An atomically thin sheet of CuAsO2 (P-1) (1L) was studied in rVV10, where its hole mass (harmonic mean over directions) equals 0.961 m_e. Within LDA, a sheet of As2O3 (C2) (1 layer) is found to have a hole mass (harmonic mean over directions) of 1.171 m_e. SrMg2P2O8 (P-3) was studied in HSE12s (remark: doubtful), where its hole mass (harmonic mean over directions) equals 4.668 m_e. Na4CuAgCl6 (Cmmm) was studied in LDA (remark: doubtful), where its hole mass (harmonic mean over directions) equals 1.999 m_e. Ca2HgBr6 (C2/m) was studied in HSE06+D3(BJ) (remark: doubtful), where its hole mass (harmonic mean over directions) equals 1.109 m_e. Within LDA, Ag2AlBO4 (I-4) (remark: doubtful) is found to have a hole mass (harmonic mean over directions) of 4.007 m_e. CsClF6 (R-3) was studied in r2SCAN+SOC (remark: doubtful), where its hole mass (harmonic mean over directions) equals 4.382 m_e. ordered Mg0.5Cd0.5S0.25Te0.75 (Cm) was studied in PBEsol, where its hole mass (harmonic mean over directions) equals 0.311 m_e, its shear modulus (Hill average) equals 13.62 GPa, its Young's modulus (Hill average) equals 36.87 GPa, its Poisson's ratio (Hill average) equals 0.353 and its longitudinal speed of sound in a polycrystal equals 3.605 km/s. Al3PAs2 (C2) was studied in PBEsol, where its hole mass (harmonic mean over directions) equals 0.269 m_e, its shear modulus (Hill average) equals 41.55 GPa, its Young's modulus (Hill average) equals 105.6 GPa, its Poisson's ratio (Hill average) equals 0.271 and its Vickers hardness (empirical estimate) equals 6.273 GPa. Within PBEsol, ordered Mg0.6Zn0.4S0.2Se0.8 (C2) is found to have a hole mass (harmonic mean over directions) of 0.410 m_e, a shear modulus (Hill average) of 19.75 GPa, a Young's modulus (Hill average) of 53.05 GPa, a highest zone-centre vibration of the computed cell of 328.0 cm⁻¹, an energy of mixing from Zn5SSe4 and Mg5SSe4 in the I-4 structure of 12.75 meV/atom and a Poisson's ratio (Hill average) of 0.343. Within r2SCAN+D4, GaAlSe3 (Cmc21) is found to have a hole mass (harmonic mean over directions) of 1.292 m_e. CaCu3SiGe3O12 (R-3) was studied in GAM (remark: doubtful), where its hole mass (harmonic mean over directions) equals 4.950 m_e.